tetragonal tin germanide (SnGe2) (I4_1/amd, #141) / DFT (PBEsol) / enthalpy of formation 0.05 eV atom⁻¹
potassium hexafluoroplatinate(V), (11-20)-cut slab, thickness ≈ 7 Å / DFT (PBEsol) (remark: doubtful: the average over energy may be far from the value at the Fermi level itself, and can even change the other way) / mean density of states in a window of roughly ±0.2 eV centred on E_F 1.614 states/eV per atom
monoclinic sodium lithium ruthenium oxide (Na2Li2RuO4) (C2/m, #12), Ni dopant on a Li site (Ni_Li), on 1 of 6 sublattice sites / DFT (PBEsol) (remark: not the ground state; doubtful: the cell isn't fully relaxed) / total spin magnetic moment of the cell 7 μ_B / maximum local spin moment 1.208 μ_B
trigonal zirconium sulfide (Zr2S) (P-3m1, #164), (11-20) slab, 3.5 Å thick / HISS (remark: doubtful: it includes the strain energy of another functional's geometry) / surface energy σ 1.83 J/m2
monoclinic HfZr3S6Se2 (Cm, #8), Bi dopant on a Se site (Bi_Se) (site 1 of 2), doped with 25% bismuth / HSE06+D3(BJ) / calculated largest gap near E_F 0.368 eV / calculated energy gap between occupied and unoccupied states 0.000 eV
Fe2Sb3 (R-3c), (10-11) surface, 10.4 Å film / HISS (remark: doubtful) / E_vac − E_F 4.60 eV
rhombohedral Zn4SSe2Te (R3m, #160), (11-20) slab, 6.0 Å thick / DFT (PBEsol) / electron affinity (EA) 3.73 eV
B2 PdCu, Ir dopant on a Cu site (Ir_Cu), on 1 of 16 sublattice sites / DFT (PBEsol) / energy of substitution 1.27 eV
orthorhombic AgBiSF2 (Cmcm, #63) / B1WC / calculated largest gap near E_F 3.209 eV / calculated energy gap between occupied and unoccupied states 3.209 eV
LaIrGe2 (Cmcm), (001) surface, 8.7 Å film / r2SCAN+SOC / mean density of states in a window of roughly ±0.2 eV centred on E_F 0.580 states/eV per atom
hexagonal strontium cobalt copper phosphide (Sr2CoCuP2) (P-6m2, #187), neutral P antisite on the Cu site (P_Cu), 24-atom supercell / r2SCAN+rVV10 / mean density of states in a window of roughly ±0.4 eV centred on E_F 0.445 states/eV per atom / spin polarisation in the vicinity of the Fermi level -47.16 % / maximum local spin moment 1.427 μ_B
monoclinic Ba2CoB2O6 (C2/m, #12), (100) slab, 12.5 Å thick / DFT (PBEsol) (remark: not the ground state) / VBM depth below vacuum 2.73 eV
zirconium tantalum tungsten carbide (ZrTa2WC4), (11-20)-cut slab, approx. thickness 8 Å, V instead of the outermost Ta / DFT (PBEsol) / mean density of states in a window of roughly ±0.2 eV centred on E_F 0.461 states/eV per atom
monoclinic CuAgZnGeSe4 (C2, #5) / DFT (PBEsol) / formation energy referenced to the I-42m phases of Ag2ZnGeSe4 and Cu2ZnGeSe4 4.149 meV per atom
trigonal palladium silver fluoride (PdAg2F6) (P-31m, #162), neutral Pd antisite on the Ag site (Pd_Ag), 27-atom supercell / HISS / calculated largest gap near E_F 1.401 eV / calculated energy gap between occupied and unoccupied states 0.000 eV / total spin magnetic moment of the cell 1 μ_B / maximum local spin moment 1.580 μ_B
orthorhombic TlO4Br (Pnma, #62), Cd dopant on a Tl site (Cd_Tl), on 1 of 4 sublattice sites / DD-r2SCANH (remark: doubtful) / total spin magnetic moment of the cell 0.000 μ_B / maximum local spin moment 0.000 μ_B
rhombohedral Li4SrBi2 intermetallic (R-3m, #166), (11-20) slab, 9.5 Å thick / r2SCAN meta-GGA / surface energy σ 0.62 J/m2
Zr4ZnCdO (P-1) / DFT (PBEsol) / enthalpy of formation -0.91 eV atom⁻¹
cubic ordered Ba0.5Sr0.5Al2 (F-43m, #216), neutral vacancy on the Al sublattice (V_Al), 24-atom supercell / HSE06 hybrid DFT / mean density of states in a window of roughly ±0.4 eV centred on E_F 0.436 states/eV per atom
cubic Rh3Sn7 intermetallic (Im-3m, #229), neutral vacancy on the Sn sublattice (V_Sn) (4-fold site), 40-atom supercell / HSE06 hybrid DFT / mean density of states in a window of roughly ±0.4 eV centred on E_F 0.290 states/eV per atom
trigonal lithium strontium selenide (Li2SrSe2) (P-3m1, #164) / SG4 / harmonic mean of the directional hole effective masses 0.497 m_0 / modulus of rigidity (Hill average) 26.82 GPa / Young's modulus (Voigt–Reuss–Hill average) 65.44 GPa / elastic stiffness c11 71.44 GPa / elastic stiffness c12 18.79 GPa
Nb3Rh (Pm-3n) / DFT-LDA / mean density of states in a window of roughly ±0.4 eV centred on E_F 0.916 states/eV per atom
Ti2Mo5 (R-3m), (0001) surface, 6.4 Å film / DFT (PBEsol) / mean density of states in a window of roughly ±0.2 eV centred on E_F 1.600 states/eV per atom
monoclinic ordered MoS0.6Se1.4 (Cm, #8), isolated sheet, thickness of 2 layers / r2SCAN meta-GGA (remark: doubtful) / electron affinity (EA) 4.20 eV